Computed values

[vdW-DF-cx] hexagonal YH₃O₃ (0001) surface, 7.0 Å thick: calculated minimum direct energy gap = 4.464 eV
[SevenNet-l3i5 (machine-learned potential)] Zr-Co-Pt compound ZrCoPt₂ (I4/mmm, no. 139) (remark: without LO-TO splitting): maximum zone-center phonon frequency (no LO-TO splitting) = 223 cm-1
[r2SCAN] Th-Cd compound ThCd₂ (P6/mmm, no. 191), (11-20) surface, 12.5 Å thick: vacuum work function = 3.9 eV
[r2SCAN] wattersite Hg₅CrO₆, Ga_Hg center (site 1 of 3), substituted fraction x = 1/10: average distance from the dopant site to its 2 nearest neighbors = 1.937 Å, change in cell volume per atom = -2.222 %
[LDA] ZrTi3N4 (I4/mmm), (100) surface, 6.5 Å film: calculated VBM–CBM gap = 0.0 eV
[r2SCAN+SOC] PdNi2Ge4 (R-3m), Pt substituting for Ni, 1 in 8: electronic density of states near the Fermi level (within about 0.4 eV) = 0.334 states/eV per atom
[r2SCAN] LiGaPb₂O₆ (lithium gallium lead oxide) (P-31m, no. 162): lattice constant a = 5.387 Å, c-axis lattice parameter = 4.701 Å, density = 8.251 g/cm^3, average nearest-neighbour interatomic distance = 2.054 Å, minimum distance between any two atoms = 2.014 Å
[PBEsol] SrCuO₂ (strontium copper oxide) (Cmcm, no. 63), Zn_Cu center, substituted fraction x = 1/8: lattice constant a = 3.565 Å, lattice parameter b = 16.06 Å, c-axis lattice parameter = 3.937 Å, average distance from the dopant site to its 4 nearest neighbors = 1.964 Å, change in cell volume per atom = 0.539 %
[MACE-MPA-0 (machine-learned potential)] PtNiAl2 (Fm-3m): atomic volume = 13 Å3/atom
[r2SCAN] A15 AlMo₃ (Pm-3n, no. 223), Pd_Mo center, substituted fraction x = 1/24: substitution energy E_sub = 1.0 eV
[r2SCAN] Pt-Ni-Ag compound Pt₂NiAg (R-3m, no. 166), (11-20) surface, 5.5 Å thick: surface energy σ = 1.9 J m⁻²
[r2SCAN+SOC] La₄GeSb (100) surface (P2₁/m, no. 11), 12.2 Å thick: surface energy σ = 1.0 J m⁻²
[PET-OMat-S (machine-learned potential)] Ba₃Co₄Ge₄ (barium cobalt germanide) (I-43m, no. 217), Co_Ge⁰ center, 33-atom cell, μ_i = μ_i(pure element): formation energy = 2.1 eV
[PBEsol+U] Co₄B₆O₁₃ (I-43m, no. 217), Bi_Co center, substituted fraction x = 1/8 (remark: not the ground state): net spin magnetisation per cell = 20 Bohr magnetons, maximum local spin moment = 2.774 Bohr magnetons
[r2SCAN] HgZn₂S₃ (mercury zinc sulfide) (R3, no. 146), V_Zn⁰ center (site 2 of 2), 24-atom cell, μ_i = μ_i(pure element): formation energy = 4.2 eV
[PBEsol] Ti-Ta-Nb compound TiTa₆Nb₂ (P-3m1, no. 164), (11-20) surface, 9.2 Å thick: surface energy σ = 2.5 J m⁻²
[HSE06] KBiTe₂ (potassium bismuth telluride) (R-3m, no. 166) (remark: doubtful: it includes the strain energy of another functional's geometry): E_form = -0.7 eV per atom
[MS0] Ni-Sn compound Ni₁₀Sn₃ (P6₃/m, no. 176), In_Sn center, substituted fraction x = 1/6: electronic density of states near the Fermi level (within about 0.4 eV) = 1.137 states/eV per atom
[PBEsol] ZnBa₂NAs (P2₁/m, no. 11) (remark: doubtful): effective mass of electrons = 0.63 m₀
[r2SCAN] ordered Mg₀.₁₂₅Zn₀.₈₇₅S₀.₅Se₀.₅ (P3m1, no. 156), Liᵢ⁰ center, 48-atom cell, μ_i = μ_i(pure element): formation energy = 1.0 eV
[HSE06] AlHf₂C MAX phase (11-20) surface (P6₃/mmc, no. 194), 8.1 Å thick (remark: doubtful: it includes the strain energy of another functional's geometry): surface energy σ = 2.5 J m⁻²
[HSE06] Zn8S4Se3Te (Pmm2), neutral Se vacancy (site 2 of 2), 32-atom cell: average outward movement of the atoms coordinating the defect site = -0.178 Å, maximum atomic displacement in the host lattice = 0.675 Å
[r2SCAN+SOC] TaMoSi (Ima2), (010) surface, 12.0 Å film: electronic density of states near the Fermi level (within about 0.2 eV) = 0.723 states/eV per atom
[SOGGA11] MnBaPF (P4/nmm, no. 129), Hᵢ⁰ center, 32-site supercell: electronic density of states near the Fermi level (within about 0.4 eV) = 0.600 states/eV per atom, electron spin polarization in an energy window around E_F = -46.29 %, net spin magnetisation per cell = 8.766 Bohr magnetons, maximum local spin moment = 1.412 Bohr magnetons
[HSE06] Ca-Pt-In-Al compound Ca₂Pt₃InAl₄ (P-4m2, no. 115), V_Pt⁰ center (5-fold site), 30-atom cell, μ_i = μ_i(pure element) (remark: doubtful: it includes the strain energy of another functional's geometry): formation energy = 3.5 eV
[HSE03] ordered Mg₀.₅Hg₀.₅Se (010) surface (Cm, no. 8), 6.4 Å thick: calculated minimum direct energy gap = 2.205 eV
[rVV10] SnB₂O₃F₂ (P31m, no. 157), two-dimensional structure, 1 layer thick: E_form = -2.3 eV per atom
[PBEsol] W-Rh compound WRh₅ (P-62m, no. 189), Rh_W⁰ center, 36-atom supercell, Rh-rich conditions: formation energy = 0.1 eV
[PBEsol] Au-Cu-Zn compound Au₄Cu₂Zn₃ (C2/m, no. 12): electronic density of states near the Fermi level (within about 0.4 eV) = 0.270 states/eV per atom, Hill-averaged shear modulus G_H = 30.11 GPa, Young's modulus (Voigt–Reuss–Hill average) = 84.63 GPa, VRH Poisson's ratio = 0.406, longitudinal acoustic velocity (polycrystalline average) = 3.684 km/s, speed of sound (shear waves, polycrystal) = 1.469 km/s
[PBEsol] ScNi2Ge3 (Fmmm) (remark: doubtful: it relaxed to a cell whose proportions differ from the given one's by over 8%): electronic density of states near the Fermi level (within about 0.4 eV) = 0.507 states/eV per atom
[r2SCAN] KCuTe (potassium copper telluride) (P-6m2, no. 187), (11-20) surface, 6.6 Å thick: IP = 4.2 eV
[r2SCAN] CsRb₂YI₆ (cesium rubidium yttrium iodide) (R3, no. 146), V_Rb⁰ center (site 1 of 2), 30-site supercell: average outward movement of the atoms coordinating the defect site = 0.015 Å, maximum atomic displacement in the host lattice = 2.702 Å